DFT results

## rhombohedral MoZrTi2C4 in R3m, No. 160, neutral Mo-on-Zr antisite, 32-atom cell
v2-sregTM results
average DOS within approximately ±0.4 eV of the Fermi level: 0.315 states/eV per atom

## triclinic Ge2SbSe3 in P-1, No. 2, In substituting for Ge (3-fold site), 1 in 12
vdW-DF results
average DOS within approximately ±0.4 eV of the Fermi level: 0.244 states/eV per atom

## Mo4As3P in Pm
BEEF-vdW results
average DOS within approximately ±0.4 eV of the Fermi level: 0.653 states/eV per atom

## HfRhCoIn in I-4m2, Fe substituting for Rh, 1 in 8
DFT (PBEsol) results
remark: doubtful
average DOS within approximately ±0.4 eV of the Fermi level: 0.559 states/eV per atom
near-EF spin polarization: 3.07 %
total spin moment per cell: 0.541 Bohr magnetons
largest on-site spin moment: 0.982 Bohr magnetons

## tetragonal Ga2CuV in P4/mmm, No. 123, neutral vanadium-on-Ga antisite, 32-atom cell
r2SCAN meta-GGA results
average DOS within approximately ±0.4 eV of the Fermi level: 0.405 states/eV per atom

## Zr6AgIn in Pm-3, neutral Zr vacancy, 32-atom cell
DFT-LDA results
average DOS within approximately ±0.4 eV of the Fermi level: 1.105 states/eV per atom

## cubic perovskite BaNbO3 in Pm-3m
N12 results
average DOS within approximately ±0.4 eV of the Fermi level: 0.255 states/eV per atom

## HfZrCoSi2 in I-4m2
HSE06 hybrid DFT results
average DOS within approximately ±0.4 eV of the Fermi level: 0.404 states/eV per atom
near-EF spin polarization: 28.22 %
largest on-site spin moment: 1.879 Bohr magnetons

## trigonal ZrHfO in P3m1, No. 156, neutral Zr-on-Hf antisite, 27-atom cell
vdW-DF-cx results
average DOS within approximately ±0.4 eV of the Fermi level: 0.314 states/eV per atom

## hexagonal GaNiZr in P-62m, No. 189
r2SCAN meta-GGA results
average DOS within approximately ±0.4 eV of the Fermi level: 0.434 states/eV per atom

## Zr4NiGa in I422, Mn substituting for Ni, 1 in 4
DFT (PBEsol) results
average DOS within approximately ±0.4 eV of the Fermi level: 1.167 states/eV per atom
near-EF spin polarization: -2.26 %
total spin moment per cell: 1.192 Bohr magnetons
largest on-site spin moment: 1.549 Bohr magnetons

## Ga6NAs4Sb in Cm, neutral As vacancy (site 4 of 4), 36-atom cell
r2SCAN+SOC results
average DOS within approximately ±0.4 eV of the Fermi level: 0.126 states/eV per atom

## tetragonal CuCaBN in P4/nmm, No. 129, Pb substituting for Ca, 1 in 8
DFT-LDA results
average DOS within approximately ±0.4 eV of the Fermi level: 0.266 states/eV per atom

## orthorhombic PtCoZr2 in Pmc21, No. 26
AM05 results
average DOS within approximately ±0.4 eV of the Fermi level: 0.805 states/eV per atom

## monoclinic Ti3Nb2HfC6 in C2/m, No. 12
DFT-LDA results
average DOS within approximately ±0.4 eV of the Fermi level: 0.280 states/eV per atom

## monoclinic RuNb5 in C2/m, No. 12, Ta substituting for Nb (site 1 of 3), 1 in 20
DFT (PBEsol) results
average DOS within approximately ±0.4 eV of the Fermi level: 0.814 states/eV per atom